rhombohedral In2Se (R-3m)
functional: r2SCAN meta-GGA
mean atomic volume: 27.5 Å3/atom

orthorhombic AgTlS (Pnma)
functional: B1WC
theoretical bandgap energy: 1.16 eV

rhombohedral NaYSeTe (R3m)
functional: r2SCAN meta-GGA
lattice parameter a: 4.268 Å
lattice parameter c: 21.69 Å
volumetric mass density: 4.636 g/cm^3
average nearest-neighbour interatomic distance: 2.986 Å

tetragonal Cs2NbF4 (I4/mmm), in the Cs2VF4 lattice
functional: r2SCAN meta-GGA
average nearest-neighbour interatomic distance: 2.389 Å
average Nb-site bond length (6 nearest neighbors): 2.156 Å

orthorhombic SrMgPdSnGe (C222_1)
functional: HSE06 hybrid DFT
shear sound speed (polycrystalline): 2.196 km/s
Debye temperature Θ_D from the average sound velocity: 256.6 K

tetragonal RbLiWO4 (I-4), under uniaxial strain of -2.4% in the [001] direction
functional: DFT (PBEsol)
mean atomic volume: 18.3 Å3/atom

Sc3Ni2Ga (P4/mmm)
functional: PET-OMat-S (machine-learned potential)
C44: 53.16 GPa
ν_VRH: 0.296
speed of sound (longitudinal, polycrystalline): 5.431 km/s
shear sound speed (polycrystalline): 2.923 km/s
Debye temperature Θ_D from the average sound velocity: 378.5 K

trigonal GaAlNP (P3m1), 1.5 GPa
functional: DFT (PBEsol)
remark: without LO-TO splitting
highest phonon wavenumber at q = 0 (without LO–TO splitting): 671 cm-1

cubic Mn2RhIn (F-43m), in the Mn2CoIn lattice
functional: HSE06 hybrid DFT
magnetization M: 2.15 μB per atom

rocksalt BaO, +1% biaxial strain parallel to (001), zero out-of-plane strain
functional: DD-r²SCANH
theoretical bandgap energy: 4.18 eV
experiment: unstrained BaO (cubic, Fm-3m): band gap = 3.8 eV (300 K)

cubic ordered In0.25Al0.75As (P-43m), +1.6% axial strain along [001] at fixed cross-section
functional: DD-r²SCANH
theoretical bandgap energy: 2.20 eV

monoclinic Ag2ZnSiO4 (Pc)
functional: HSE06 hybrid DFT
theoretical smallest valence-to-conduction band gap at the same k-point: 2.300 eV

Cs2PtCl2Br2 (Pmm2)
functional: SevenNet-0 (machine-learned potential)
ΔE_f: -1.37 eV per atom

In2Ga2AlSb5 (I-4m2)
functional: PET-OMAD-S (machine-learned potential)
C44: 30.10 GPa
ν_VRH: 0.279
estimated Vickers hardness (empirical correlation): 3.460 GPa
speed of sound (longitudinal, polycrystalline): 3.723 km/s
shear sound speed (polycrystalline): 2.062 km/s
Debye temperature Θ_D from the average sound velocity: 217.8 K

beta-PtO2, under uniaxial strain of -3% in the [001] direction
functional: DFT (PBEsol)
mean atomic volume: 10.5 Å3/atom

triclinic SrAg2SiS3Se (P1)
functional: r2SCAN meta-GGA
static relative permittivity: 13.0